1. F1 H2 O2 Y1 (P2₁/m, No. 11): DFT (r2SCAN) electron effective mass m* 0.69 m₀
2. Nb₂Co₅GaB₂ (niobium cobalt gallium boride) (P4/mbm, No. 127): DFT (r2SCAN) resistivity × MFP, worst axis 26.2 ×10⁻¹⁶ Ω m², spin polarization P of the electric current 65 %
3. RuRh₄In₅ intermetallic (P4/mmm, No. 123): DFT (r2SCAN) bare conduction-electron plasma energy Ep 4.11 eV, minimum unscreened ħω_p over polarizations 3.87 eV, first (lowest) plasmon energy 12.86 eV, opaque-surface solar absorptance α_sol 46 %, luminous transmittance of a 10 nm thick film 30 %, width of the hyperbolic frequency range 0.00 eV
4. Cu1 Se1 Sr1 Te2 Y1 (Cmcm, No. 63): r²SCAN+rVV10 shifted to the HSE06 gap na(589 nm) 3.23, n (E ∥ b, λ = 589 nm) 3.26, nc(589 nm) 3.12
5. HfPdZn₁₁ intermetallic (C2/m, No. 12): DFT (r2SCAN) second-order elastic constant C44 80.2 GPa, second-order elastic constant C55 62.3 GPa, second-order elastic constant C66 56.7 GPa, second-order elastic constant C15 1.5 GPa, second-order elastic constant C25 0.7 GPa, second-order elastic constant C35 4.1 GPa
6. Li1 N1 S1 Th1 (P4/nmm, No. 129): DFT (r2SCAN) energy separation ΔE to the next valence band 0.64 eV
7. InGaIrO₆ (indium gallium iridium oxide) (P-31c, No. 163): DFT (r2SCAN) average volume of indium atoms by Bader partitioning 11.9 Å^3, average volume of gallium atoms by Bader partitioning 6.8 Å^3, average volume of iridium atoms by Bader partitioning 10.5 Å^3, average volume of oxygen atoms by Bader partitioning 12.1 Å^3
8. Sc6PtAl3 (P21/m): DFT (r2SCAN) resistivity × MFP, worst axis 48.1 ×10⁻¹⁶ Ω m², spin polarization P of the electric current -2 %